Computed values

Pb₃SnTi₂O₉ in P4mm, tetragonal ((001) biaxial strain, ε = -0.5%) was studied in PBEsol, where its volume equals 12.9 Å³ per atom.